Simulation summary

Compound, Case, Theory, Remark, Result
"three-coordinated Si defect (2 × Si, 1 × O neighbors) near the interface of Si(001) with SiO2", "1.2 Å into the Si from interface 1, total charge 0, reaction: Si-H + H′2 → Si-H′ + HH′", hybrid DFT (HSE06), one path at one site in one model; this method missed its lab check, "Ea,fwd 2.09 eV; Ea,rev 1.53 eV; ΔE = E_final − E_initial 0.56 eV"
"threefold-coordinated C atom on a top-layer Si site (three C neighbors, one dangling bond) near the polar 4H-SiC/SiO2 interface in model 4", "0.9 Å into the 4H-SiC from interface 1, the Si face, (0001), of 4H-SiC against SiO2, total charge 0, reaction: C• + H2S → C-SH + H", LC-ωPBE, "one path at one site in one model; the released atom ends up bonded, not free; not checked against measurements", "Ea,fwd 0.97 eV; Ea,rev 2.56 eV; ΔE = E_final − E_initial -1.59 eV"
near-interfacial Si DB (back bonds to 2 O and 1 Si) in the SiO2/Si0.75Ge0.25(110) structure with Si0.75Ge0.25 constrained in-plane to the Si lattice, "1.4 Å into the amorphous SiO2 from interface 1, total charge 0, reaction: Si-H → bare Si + H on a nearby anion", DFT (r2SCAN), one path at one site in one model; the same calculation in HSE06 missed its lab check, "Ea,fwd 3.39 eV; Ea,rev 0.84 eV; ΔE = E_final − E_initial 2.56 eV"
a regular O atom near the interface of amorphous SiO2 on amorphous InGaZnO4 (model 2), "2.9 Å into the amorphous SiO2 from interface 1, total charge +1, reaction: O-H → H on another O, sought towards the channel's middle", hybrid DFT (HSE06), "one path at one site in one model; may include a change elsewhere in the stack; more than one step, with one saddle converged; not checked against measurements", "Ea,fwd 0.57 eV; Ea,rev 2.78 eV"